Computed values

When I4mm BaSrTi2O6(100) [perovskite (110)] on F-43m AlSb(110) is calculated with r2SCAN+rVV10, the work of separation W_sep is 1.21 J/m2, the shortest nearest-neighbour distance across the interface is 1.76 Å and the dipole-induced potential shift at the interface is -0.85 eV.

When I4/mmm SrO2(001) on P42/mcm AgTaF6(001) is calculated with r2SCAN+rVV10, the work of separation W_sep is 0.60 J/m2, the shortest nearest-neighbour distance across the interface is 2.37 Å and the dipole-induced potential shift at the interface is -0.41 eV.

We ran r2SCAN+rVV10 on Si(110) with a Pt5Se4(001) overlayer (remark: this method failed a lab check: work of separation) and found that its work of separation W_sep is 1.87 J/m2.

We ran r2SCAN+rVV10 on Cu2CdGeSe4(001) with a cubic GeTe(100) overlayer and found that its work of separation W_sep is 0.55 J/m2, its shortest nearest-neighbour distance across the interface is 2.83 Å and its dipole-induced potential shift at the interface is -0.28 eV.

When P-3m1 Ta2C(10-10) on Pnna BiNbO4(110) is calculated with r2SCAN+rVV10 (remark: this method failed a lab check: work of separation), the work of separation W_sep is 3.84 J/m2.

When AgInTe2(110) with an AuZn(110) overlayer is calculated with r2SCAN+rVV10 (remark: this method failed a lab check: work of separation), the work of separation W_sep is 1.06 J/m2.

When P213 PtAl(100) on Pnma Mg2SiO4(010) is calculated with r2SCAN+rVV10 (remark: this method failed a lab check: work of separation), the work of separation W_sep is 1.90 J/m2.

When CeO2(111) with a Mo(111) overlayer is calculated with r2SCAN+rVV10 (remark: this method failed a lab check: work of separation), the work of separation W_sep is 2.27 J/m2.

When P2/c GdTaO4(001) on F-43m AlAs(110) is calculated with r2SCAN+rVV10, the work of separation W_sep is 1.21 J/m2, the shortest nearest-neighbour distance across the interface is 1.81 Å and the dipole-induced potential shift at the interface is -0.83 eV.

When Mo5Si3(101) with a Hf2Ge(112) overlayer is calculated with r2SCAN+rVV10, the work of separation W_sep is 4.25 J/m2, the shortest nearest-neighbour distance across the interface is 2.51 Å and the V_CPD is -1.24 eV.

When FeAs2(010) with a polar orthorhombic ZrO2(210) overlayer is calculated with r2SCAN+rVV10, the work of separation W_sep is 0.96 J/m2, the shortest nearest-neighbour distance across the interface is 2.16 Å and the dipole-induced potential shift at the interface is -0.25 eV.

When CuSbS2(001) with an AlP(100) overlayer is calculated with r2SCAN+rVV10, the work of separation W_sep is 1.91 J/m2, the shortest nearest-neighbour distance across the interface is 2.13 Å and the dipole-induced potential shift at the interface is 1.32 eV.